Relaxed structures from a DFT study of a regular Si-O bond near the interface of orthorhombic Hf0.5Zr0.5O2(100) on amorphous SiO2

They can include metastable forms and reference structures, such as a clean host or a free molecule. Learned potentials proposed many of the starting structures, and made any amorphous part.

A reaction's end (H2Hf25O174Si37Zr25), relaxed in HSE06:
263
Lattice="11.3069 0 0 0.0483 11.343 0 0 0 25.8547" pbc="T T T"
O 9.815 7.644 0.098
O 11.275 10.06 0.13
O 6.78 0.988 0.209
O 5.095 7.593 0.204
O 7.386 8.814 0.169
O 9.334 1.859 0.334
O 4.922 4.066 0.413
O 0.841 6.824 0.449
O 2.504 10.896 0.424
Zr 2.39 1.742 1.002
Zr 9.086 4.076 1.034
Hf 1.196 4.931 1.117
Hf 3.624 9.261 1.056
Zr 4.608 5.809 1.191
Zr 11.321 8.431 1.34
Zr 6.835 10.607 1.322
Hf 5.908 2.72 1.38
Hf 8.152 7.317 1.4
Hf 10.453 0.513 1.469
O 4.224 1.598 1.833
O 8.792 10.696 1.777
O 10.928 3.701 1.896
O 6.543 6.154 1.922
O 1.907 8.596 1.985
O 2.99 5.527 2.437
O 5.264 10.063 2.425
O 0.881 1.031 2.498
O 1.985 3.31 2.522
O 7.645 3.296 2.483
O 8.858 5.571 2.574
O 4.174 7.806 2.635
O 9.788 7.906 2.598
O 6.469 0.974 2.768
O 11.001 10.162 2.752
O 0.616 6.297 2.926
O 7.411 8.7 2.894
O 5.227 4.048 3.011
O 9.761 1.596 3.114
O 3.006 10.807 3.122
Zr 2.414 7.338 3.615
Zr 4.585 0.509 3.666
Zr 0.201 2.788 3.664
Zr 6.995 5.086 3.678
Zr 9.234 9.664 3.751
Hf 3.393 4.05 3.99
Hf 5.618 8.571 3.973
Hf 1.24 10.843 4.022
Hf 7.925 1.78 4.053
Hf 10.24 6.291 4.055
O 3.521 2.008 4.519
O 10.325 4.238 4.538
O 5.812 6.525 4.5
O 1.253 8.768 4.543
O 8.083 11.08 4.553
O 2.757 5.785 5.033
O 0.494 1.242 5.067
O 7.273 3.53 5.085
O 9.549 8.065 5.082
O 5.056 10.319 5.056
O 8.435 5.8 5.228
O 1.652 3.527 5.251
O 3.916 8.065 5.253
O 10.691 10.342 5.308
O 6.179 1.267 5.367
O 6.968 8.802 5.646
O 4.668 4.253 5.715
O 0.172 6.511 5.717
O 9.175 2.011 5.761
O 2.461 11.083 5.759
Zr 2.297 1.789 6.313
Zr 9.083 4.06 6.319
Zr 4.56 6.319 6.28
Zr 0.06 8.607 6.302
Zr 6.84 10.863 6.312
Hf 10.353 0.609 6.641
Hf 8.096 7.41 6.613
Hf 3.634 9.665 6.633
Hf 5.828 2.869 6.681
Hf 1.335 5.112 6.653
O 6.405 6.227 7.121
O 1.911 8.555 7.144
O 4.114 1.743 7.224
O 10.924 3.978 7.186
O 8.661 10.832 7.197
O 0.814 1.124 7.63
O 7.605 3.422 7.731
O 3.11 5.662 7.653
O 9.875 7.941 7.654
O 5.393 10.223 7.676
O 8.757 5.677 7.849
O 11.02 10.206 7.849
O 4.262 7.966 7.865
O 6.499 1.153 8.003
O 1.967 3.39 7.953
O 0.743 6.267 8.336
O 7.503 8.568 8.313
O 9.759 1.758 8.429
O 5.226 3.968 8.423
O 3.062 10.81 8.391
Zr 6.932 5.208 8.927
Zr 2.491 7.418 8.878
Zr 9.206 9.729 8.906
Zr 4.732 0.624 8.99
Zr 0.166 2.874 8.971
Hf 10.203 6.408 9.19
Hf 1.211 10.825 9.166
Hf 5.692 8.699 9.301
Hf 7.92 1.917 9.367
Hf 3.414 4.015 9.366
O 5.708 6.609 9.686
O 1.218 8.77 9.652
O 10.315 4.352 9.84
O 3.524 1.962 10.007
O 8.287 11.275 9.971
O 0.608 1.213 10.142
O 2.737 5.813 10.245
O 9.608 8.149 10.234
O 5.15 10.456 10.278
O 7.303 3.702 10.421
O 8.416 5.968 10.407
O 10.708 10.372 10.371
O 3.894 8.187 10.532
O 1.602 3.536 10.641
O 6.19 1.448 10.651
O 7.039 8.964 10.928
O 11.326 6.553 11.01
O 4.667 4.3 11.051
O 2.267 10.858 11.123
O 9.163 2.213 11.15
Zr 4.463 6.398 11.444
Zr 0.144 8.663 11.445
Zr 2.168 1.554 11.541
Zr 9.043 4.277 11.509
Hf 10.014 0.423 11.679
Zr 6.752 10.965 11.7
Hf 8.249 7.566 11.839
Hf 1.233 5.265 11.865
Hf 5.909 3.048 12.133
O 6.392 6.396 12.147
O 1.838 8.249 12.273
Hf 3.376 9.509 12.29
O 10.864 3.997 12.543
O 0.271 1.499 12.647
O 8.475 11.129 12.589
O 3.012 5.824 12.826
O 9.911 8.198 12.883
O 11.001 10.337 12.931
O 3.482 1.014 12.966
O 8.785 5.822 12.989
O 5.176 10.408 13.089
O 6.091 1.276 13.16
O 7.46 3.832 13.234
O 4.628 7.76 13.156
O 1.902 3.293 13.28
Si 0.289 2.889 13.453
O 7.296 8.313 13.515
O 4.539 3.438 13.579
Si 6.115 7.263 13.558
Si 4.792 0.514 13.798
O 0.815 5.869 13.777
Si 10.38 9.291 14.014
O 2.737 9.879 14.145
Si 7.819 5.181 14.15
Si 2.293 6.142 14.322
Si 3.174 3.526 14.395
O 6.493 6.051 14.604
O 0.355 8.737 14.805
O 11.094 2.714 14.925
O 9.269 9.626 15.13
O 2.907 4.908 15.173
O 2.573 7.464 15.175
Si 1.922 8.952 15.166
O 4.743 0.667 15.421
O 2.873 2.371 15.487
O 8.698 5.013 15.486
O 0.428 0.352 16.05
Si 11.111 1.817 16.272
Si 4.106 1.838 16.384
O 9.581 7.367 16.437
O 5.091 3.134 16.519
O 9.553 1.623 16.65
Si 9.325 8.962 16.622
Si 9.431 5.786 16.724
O 1.868 9.586 16.668
O 10.812 5.015 17.049
Si 0.649 10.52 17.176
O 0.573 2.682 17.398
O 7.493 3.046 17.396
O 7.926 9.198 17.426
O 10.565 9.686 17.382
Si 6.031 3.601 17.751
O 3.661 1.438 17.893
Si 8.733 2.186 17.92
O 6.1 5.194 18.061
O 8.636 5.59 18.096
Si 11.094 3.872 18.18
O 0.972 11.296 18.556
O 8.172 0.933 18.754
O 9.746 3.142 18.751
Si 7.238 8.961 18.888
Si 7.319 5.835 18.96
O 5.481 2.849 19.067
O 5.651 9.239 19.101
O 7.34 7.403 19.255
Si 4.195 1.922 19.37
O 0.62 4.458 19.392
O 1.563 6.939 19.486
O 7.994 9.923 19.945
Si 8.576 0.059 20.047
Si 0.425 10.879 20.024
O 3.26 8.934 20.055
O 0.633 9.299 20.083
O 4.679 0.63 20.179
O 10.2 11.279 20.162
O 3.212 2.704 20.41
O 7.36 5.049 20.359
Si 1.157 5.628 20.358
Si 1.827 8.26 20.404
Si 4.811 8.931 20.466
O 2.503 5.099 21.062
O 1.123 0.321 21.205
O 5.255 7.551 21.206
O 8.065 0.873 21.324
O 4.996 4.335 21.308
Si 3.464 3.918 21.493
O 0.073 6.003 21.486
O 5.137 10.001 21.645
Si 4.723 0.213 21.743
Si 6.529 4.621 21.671
O 1.722 7.854 21.933
O 7.234 3.287 22.241
Si 7.29 1.693 22.442
O 3.339 0.426 22.5
O 5.804 1.086 22.563
Si 1.75 0.556 22.651
O 6.479 5.834 22.748
Si 0.296 7.131 22.693
Si 5.466 7.104 22.748
H 10.905 8.432 22.707
O 3.254 3.657 23.093
O 1.363 2.012 23.256
O 4.039 6.781 23.416
O 10.2 6.436 23.584
O 6.169 8.255 23.677
O 1.301 10.797 23.747
O 8.121 1.442 23.816
O 1.361 6.681 23.958
Si 2.438 2.813 24.204
Si 2.876 7.025 24.512
O 3.294 1.751 25.055
Si 9.791 6.242 25.073
O 2.858 8.499 25.192
Si 5.969 8.649 25.208
Si 7.953 1.852 25.337
H 0.892 6.787 25.277
Si 1.17 10.953 25.33
O 1.765 3.526 25.573
O 7.441 3.333 25.725
O 8.336 5.776 25.737
O 3.056 5.906 25.699
O 5.307 10.06 25.674
O 0.568 1.067 25.827
O 10.616 4.987 25.772
